Calculated properties

| Crystal | Symmetry | System | Method | Remark | Result |
|---|---|---|---|---|---|
| Mg2GaSn | I4/mmm | - | r2SCAN+D3(BJ) | - | near-Fermi-level density of states (DOS, window half-width ≈ 0.2 eV) 0.410 states/eV per atom; Fermi-surface average of vF 12.25 10⁵ m/s |
| BaOsAsO6 | P312 | - | GAM | not the ground state | near-Fermi-level density of states (DOS, window half-width ≈ 0.2 eV) 0.276 states/eV per atom; spin polarisation near the Fermi level 75.19 %; maximum local spin moment 1.926 μB |
| Ti5Ru | P4/mmm | - | r2SCAN+SOC | - | near-Fermi-level density of states (DOS, window half-width ≈ 0.2 eV) 1.274 states/eV per atom |
| Ti2Pt2Ni2InAl | P-4m2 | ε = +1% along [001], all other strain components zero | rev-vdW-DF2 | - | near-Fermi-level density of states (DOS, window half-width ≈ 0.2 eV) 0.823 states/eV per atom |
| Ta4Mo | R-3m | - | GGA-PBEsol | - | near-Fermi-level density of states (DOS, window half-width ≈ 0.2 eV) 1.038 states/eV per atom; Hill-averaged shear modulus GH 74.71 GPa; Young's modulus E in the Hill approximation 201.4 GPa; elastic stiffness coefficient c11 313.4 GPa; elastic stiffness coefficient c12 181.1 GPa; elastic stiffness coefficient c13 164.8 GPa |
| CoNiW2P4 | P-3m1 | - | HSE06 | - | near-Fermi-level density of states (DOS, window half-width ≈ 0.2 eV) 0.237 states/eV per atom |
| Au3AgCu2 | P4/mmm | - | PBEsol+SOC | - | near-Fermi-level density of states (DOS, window half-width ≈ 0.2 eV) 0.290 states/eV per atom |
| CuAgHgSnSe2Te2 | C2 | biaxial ε∥ = -0.8%, (010) plane | r²SCAN | - | near-Fermi-level density of states (DOS, window half-width ≈ 0.2 eV) 0.080 states/eV per atom; energy relative to the unstrained structure 0.523 meV atom⁻¹; average in-plane normal stress (+ tensile, − compressive) -0.368 GPa |
| In2Al2PSb3 | R3m | - | LAK | - | near-Fermi-level density of states (DOS, window half-width ≈ 0.2 eV) 0.028 states/eV per atom |
| La4In4SeS | C2/m | - | HSE06 | - | near-Fermi-level density of states (DOS, window half-width ≈ 0.2 eV) 0.230 states/eV per atom |
| V4CuZn | P4/mmm | - | LDA | - | near-Fermi-level density of states (DOS, window half-width ≈ 0.2 eV) 0.879 states/eV per atom |
| InGa2BAs4 | R3m | - | r²SCAN | - | near-Fermi-level density of states (DOS, window half-width ≈ 0.2 eV) 0.030 states/eV per atom |